Simulation summary

r2SCANh run on SrAg2Te2 (P-3m1) finished: calculated min. direct gap = 1.884 eV
DFT-HSE06 run on MgSnSe2 (P-3m1) finished: calculated min. direct gap = 0.851 eV
DD-r2SCANH run on zinc-blende SiGe, [110] axis strained by +2.25%, remaining dimensions unchanged finished: calculated min. direct gap = 2.105 eV
DFT-HSE06 run on Cs3SO4H (P-43m), in the Cs3SO4F lattice finished: calculated min. direct gap = 4.114 eV
DD-r2SCANH run on AlBN2 (R3m), +0.75% shear strain between [1-100] and [0001] finished: calculated min. direct gap = 5.998 eV
B3PW91 run on GeSn2C3 (P3m1) finished: calculated min. direct gap = 2.439 eV
LAK run on Cs4SSe (P4/mmm) finished: calculated min. direct gap = 1.974 eV
r2SCAN+D3(BJ)-ATM run on NaScAg2Cl6 (R3), biaxially strained by +1.5% in the (0001) plane finished: calculated min. direct gap = 3.186 eV
DFT (LDA) run on Sn2PdTeS4Se (P1) finished: calculated min. direct gap = 0.798 eV
DFT-PBEsol run on MgCd2S2Te (P3m1), pressure: 1.5 GPa finished: calculated min. direct gap = 0.146 eV
HISS run on ZnGaAlSeS2Te (P1) finished: calculated min. direct gap = 2.944 eV, polycrystalline shear modulus in the Voigt-Reuss-Hill approximation = 28.44 GPa, Hill Young's modulus EH = 71.14 GPa, Poisson's ratio (Voigt–Reuss–Hill average) = 0.251, vL (polycrystal) = 4.477 km/s, polycrystalline shear wave velocity = 2.582 km/s
evGW0@r2SCAN run on RbTlPdF3Br (Pm) finished: calculated min. direct gap = 4.651 eV
DFT-PBEsol run on LiGaGe-type lithium zinc antimonide finished: calculated min. direct gap = 0.363 eV
DD-r2SCANH run on cinnabar-type HgSe (P3221) finished: calculated min. direct gap = 1.641 eV [lab value: HgSe (F-43m): band gap = 0.0 eV (zero-gap material)]
evGW0@r2SCAN run on MgGa2SiN4 (I-42m), pressure: 3 GPa finished: calculated min. direct gap = 5.130 eV
DFT-PBEsol run on Pb4Hg2Se2TeS3 (C2) finished: calculated min. direct gap = 0.544 eV
r2SCANh run on MgZrIrIn (F-43m), biaxially strained by -1.5% in the (001) plane finished: calculated min. direct gap = 1.999 eV, strain energy per atom = 3.190 meV/atom, mean in-plane stress (negative in compression) = -1.824 GPa
LMBJ run on beta-hafnium molybdate finished: calculated min. direct gap = 4.007 eV
HSE06@PBE run on WSTe (R3m) finished: calculated min. direct gap = 2.014 eV
HISS+SOC run on BeCd3S4 (I-42m) finished: calculated min. direct gap = 3.160 eV
DFT-HSE06 run on SrCu2O2 (I41/amd) finished: calculated min. direct gap = 3.188 eV [lab value: band gap = 3.3 eV (tetragonal, direct)]
PBEsol+U run on Cu2ZnSiS4 (Pmn21), -0.75% biaxial strain in the (001) plane finished: calculated min. direct gap = 1.770 eV [lab value: unstrained Cu2ZnSiS4 (wurtz-stannite, Pmn21): smallest direct gap = 3.32 eV (300 K)]
optB88-vdW run on Ag2AlBS4 (I-4), biaxially strained by -1.5% in the (001) plane finished: calculated min. direct gap = 2.280 eV
HSEsol run on CaSb2TiO6 (R3) finished: calculated min. direct gap = 4.009 eV